Simulation summary

1. ordered PdGe0.5Si0.5 in No. 26: r2SCAN electronic density of states near the Fermi level (within about 0.2 eV) 0.274 states/eV per atom